Computed values

Task: estimate the DFT (PBEsol) result for the (001) surface of TaIr2 [I41/amd, tetragonal] (12.0 Å film).
Answer: density of states within about 0.2 eV of the Fermi level 0.635 states/eV per atom

Q: What does BEEF-vdW give for the (100) surface of LuAu3 [Pmmn, orthorhombic] (9.8 Å film) (remark: doubtful)?
A: The density of states within about 0.2 eV of the Fermi level is 0.379 states/eV per atom.

Q: What does r2SCAN meta-GGA give for the (100) surface of FePt2Ni8 [C2/m, monoclinic] (12.3 Å film)?
A: The density of states within about 0.2 eV of the Fermi level is 0.810 states/eV per atom, the spin polarisation near the Fermi level is -65.21 % and the largest spin moment on one atom is 3.196 μB.

Q: What does r2SCAN meta-GGA give for the (110) surface of SrLa5In4 [P4/mmm, tetragonal] (5.5 Å film)?
A: The density of states within about 0.2 eV of the Fermi level is 0.961 states/eV per atom.

Q: What does r2SCAN meta-GGA give for a (100)-oriented film of CuNb2O6 (about 11 Å thick (on the ordered crystal's own axes), with Se for the outermost O)?
A: The density of states within about 0.2 eV of the Fermi level is 0.148 states/eV per atom, the spin polarisation near the Fermi level is -31.74 % and the largest spin moment on one atom is 0.628 μB.

Task: estimate the r2SCAN+rVV10 result for the (101) surface of Ti3Ru2 [P4/mmm, tetragonal] (11.9 Å film).
Answer: density of states within about 0.2 eV of the Fermi level 0.699 states/eV per atom

Q: What does HSE06 hybrid DFT give for La2Sc3 [R-3m, rhombohedral]?
A: The density of states within about 0.2 eV of the Fermi level is 0.882 states/eV per atom.

Q: What does vdW-DF2 give for the (001) surface of Rh2Pt3 [I4/mmm, tetragonal] (9.7 Å film)?
A: The density of states within about 0.2 eV of the Fermi level is 1.884 states/eV per atom.

Q: What does DFT (PBEsol) give for the (10-11) surface of La2AuAl6Ge4 [R-3m, rhombohedral] (11.0 Å film) (remark: doubtful)?
A: The density of states within about 0.2 eV of the Fermi level is 0.369 states/eV per atom.

Q: What does DFT-LDA give for Mg3PdIn [C2/m, monoclinic]?
A: The density of states within about 0.2 eV of the Fermi level is 0.291 states/eV per atom.

Q: What does BEEF-vdW give for GdPt2Si2 [P4/nmm]?
A: The density of states within about 0.2 eV of the Fermi level is 0.543 states/eV per atom, the spin polarisation near the Fermi level is -12.47 % and the largest spin moment on one atom is 6.755 μB.

Q: What does DFT (PBEsol) give for a (100)-oriented film of HfRhSi (about 13 Å thick)?
A: The density of states within about 0.2 eV of the Fermi level is 0.667 states/eV per atom.

Task: estimate the r2SCAN meta-GGA result for the (001) surface of V11Pt [Immm] (18.7 Å film).
Answer: density of states within about 0.2 eV of the Fermi level 1.097 states/eV per atom

Task: estimate the vdW-DF2 result for the (110) surface of Mg4AgGa5 [P4/mmm, tetragonal] (8.4 Å film).
Answer: density of states within about 0.2 eV of the Fermi level 0.429 states/eV per atom

Task: estimate the HSE06 hybrid DFT result for the (10-10) surface of MnCuGa [P-62m, hexagonal] (20.1 Å film).
Answer: density of states within about 0.2 eV of the Fermi level 0.283 states/eV per atom, spin polarisation near the Fermi level -21.76 % and largest spin moment on one atom 4.320 μB

Task: estimate the HSEsol result for a (010)-oriented film of CrRh2 (about 14 Å thick ({10-10} on the underlying hexagonal axes), with Ir for the outermost Rh).
Answer: density of states within about 0.2 eV of the Fermi level 0.891 states/eV per atom

Task: estimate the DFT (PBEsol) result for the (001) surface of CaIrGa4 [Pmma] (6.9 Å film).
Answer: density of states within about 0.2 eV of the Fermi level 0.789 states/eV per atom

Task: estimate the DFT-LDA result for PdIn2 [Fm-3m].
Answer: density of states within about 0.2 eV of the Fermi level 0.385 states/eV per atom and mean Fermi velocity 11.34 10⁵ m/s

Task: estimate the DFT-LDA result for the (110) surface of VNi2Al [Fm-3m, cubic] (6.1 Å film).
Answer: density of states within about 0.2 eV of the Fermi level 1.247 states/eV per atom

Task: estimate the HSE06 hybrid DFT result for the (001) surface of SrCa3Rh [P-1, triclinic] (7.0 Å film).
Answer: density of states within about 0.2 eV of the Fermi level 0.550 states/eV per atom

Task: estimate the vdW-DF2 result for Ca4Mg [P-421c, tetragonal].
Answer: density of states within about 0.2 eV of the Fermi level 1.339 states/eV per atom

Task: estimate the r2SCAN meta-GGA result for the (100) surface of TiB [Cmcm, orthorhombic] (8.1 Å film).
Answer: density of states within about 0.2 eV of the Fermi level 0.532 states/eV per atom

Q: What does DFT-LDA give for Ti5In [Amm2, orthorhombic]?
A: The density of states within about 0.2 eV of the Fermi level is 1.280 states/eV per atom.

Q: What does mBEEF give for the (100) surface of BaZn2AsSb [P4/nmm, tetragonal] (4.8 Å film)?
A: The density of states within about 0.2 eV of the Fermi level is 0.333 states/eV per atom.

Task: estimate the optPBE-vdW result for the (010) surface of BaSr2RhO5 [Immm, orthorhombic] (11.9 Å film) (remark: doubtful: the run may have ended in a false, metastable or unconverged electronic or spin state).
Answer: density of states within about 0.2 eV of the Fermi level 0.546 states/eV per atom and largest spin moment on one atom 0.000 μB

Task: estimate the r2SCAN meta-GGA result for the (110) surface of ScPdCuSn [F-43m, cubic] (6.8 Å film).
Answer: density of states within about 0.2 eV of the Fermi level 0.641 states/eV per atom

Task: estimate the HSE06 hybrid DFT result for a (11-20) film of Ba2MgAu6Al (about 10 Å thick (on the ordered crystal's own axes)).
Answer: density of states within about 0.2 eV of the Fermi level 0.338 states/eV per atom

Q: What does r2SCAN meta-GGA give for ScNiSi3 [Cmmm, orthorhombic]?
A: The density of states within about 0.2 eV of the Fermi level is 0.247 states/eV per atom.

Task: estimate the GAM result for TiMnFeAl [F-43m, cubic] (remark: doubtful).
Answer: density of states within about 0.2 eV of the Fermi level 0.688 states/eV per atom, mean Fermi velocity 2.918 10⁵ m/s, spin polarisation near the Fermi level -7.48 % and largest spin moment on one atom 2.951 μB

Q: What does r2SCAN meta-GGA give for the (10-10) surface of ZrTaAlC [P63mc, hexagonal] (10.9 Å film)?
A: The density of states within about 0.2 eV of the Fermi level is 0.569 states/eV per atom.

Task: estimate the DFT-LDA result for the (110) surface of YMnAu4 [P4/mmm, tetragonal] (10.0 Å film).
Answer: density of states within about 0.2 eV of the Fermi level 0.528 states/eV per atom, spin polarisation near the Fermi level -24.12 % and largest spin moment on one atom 4.116 μB

Task: estimate the vdW-DF3-opt2 result for MgY2Ga2 [P4/mbm, tetragonal].
Answer: density of states within about 0.2 eV of the Fermi level 0.724 states/eV per atom